Simulation summary

r2SCAN meta-GGA run on cobalt monoaluminide (No. 156) finished: E_f = -0.10 eV/atom [measured: CoAl (Pm-3m): formation enthalpy -26 kcal/mol (298 K)]
HSE06 hybrid DFT run on TiNb3CN3 (R3m) (remark: doubtful: it includes the strain energy of another functional's geometry) finished: E_f = -1.17 eV/atom